formula & symmetry & system & theory & remark & result \\
\hline
Zr$_{4}$BN$_{2}$ & Cmcm & C at the N position (CN), 1 in 12 & SevenNet-0 (machine-learned potential) & - & substitution energy E$_{sub}$ 1.67 eV \\
Cs$_{8}$K$_{2}$Cu$_{2}$O$_{4}$TeS & I4/mmm & - & HSE06 & - & computed band gap 2.11 eV \\
rock-salt ScS & Fm$\bar{3}$m & Ni at the Sc position (NiSc), 1 in 16 & PBEsol & - & average DOS within approximately ±0.4 eV of the Fermi level 0.483 states/eV per atom \\
Sr$_{2}$MgSb$_{2}$ & Cmc2$_{1}$ & - & SevenNet-0 (machine-learned potential) & - & bulk modulus B 30 GPa \\
Hf$_{4}$InC$_{2}$As & P$\bar{6}$m2 & (11$\bar{2}$0) surface plane, 6.7 Å film & PBEsol & - & surface energy γ 2.30 J/m² \\
CsLiCdTe2 & I-4m2 & - & PBEsol+D3 & - & single-crystal elastic constant C33 37.51 GPa; single-crystal elastic constant C44 15.32 GPa; VRH Poisson's ratio 0.244; longitudinal sound velocity v$_{l}$ (polycrystalline) 2.855 km/s; speed of sound (shear waves, polycrystal) 1.661 km/s; Debye temperature from elastic constants 173.1 K \\
Mn$_{5}$Si & P4/mmm & - & r2SCAN & doubtful: it relaxed to a cell whose proportions differ from the given one's by over 8% & magnetization M 2.89 μ_B/atom \\
Ba$_{3}$Sr$_{2}$In$_{4}$ & P$\bar{3}$m1 & Hf at the Sr position (HfSr), 1 in 8 & r2SCAN & - & average DOS within approximately ±0.4 eV of the Fermi level 0.691 states/eV per atom \\
HfPo & P6$_{3}$/mmc & (10$\bar{1}$0) surface plane, 6.4 Å film & PBEsol & - & surface energy γ 0.25 J/m² \\
Au$_{3}$ZnSn$_{3}$ & R$\bar{3}$ & (11$\bar{2}$0) surface plane, 7.9 Å film & r2SCAN+SOC & doubtful & average DOS within approximately ±0.2 eV of the Fermi level 0.387 states/eV per atom \\
1T-ZrTe$_{2}$ & - & Sb at the Zr position (SbZr), 1 in 9 & vdW-DF3-opt2 & - & substitution energy E$_{sub}$ 2.98 eV \\
Zn$_{2}$Ge$_{3}$O$_{8}$ & C2/m & (100) surface plane, 4.8 Å film & HSE06+BSE & - & lowest direct exciton binding energy 1.603 eV; E$_{X}$ (lowest bright state) 3.331 eV \\
In5Ga3Se8 & Pm & - & HSE06+D3(BJ) & - & computed maximum gap around the Fermi energy 1.204 eV; computed energy gap between occupied and unoccupied states 1.204 eV \\
MnRh$_{2}$Al$_{3}$ & P4/mmm & (101) surface plane, 11.2 Å film & PBEsol & - & work function Φ 4.20 eV \\
ordered Sc$_{2}$Al$_{0.75}$In$_{0.25}$Se & R$\bar{3}$m & - & SevenNet-l3i5 (machine-learned potential) & - & single-crystal elastic constant C44 50.51 GPa; highest zone-center phonon frequency of the computed cell 285.4 cm⁻¹; VRH Poisson's ratio 0.322; longitudinal sound velocity v$_{l}$ (polycrystalline) 5.261 km/s; speed of sound (shear waves, polycrystal) 2.694 km/s; Debye temperature from elastic constants 322.6 K \\
Ta$_{7}$Ir & Pm$\bar{3}$ & neutral Ta on the Ir site (TaIr), 32-atom cell & r2SCAN & - & average DOS within approximately ±0.4 eV of the Fermi level 0.863 states/eV per atom \\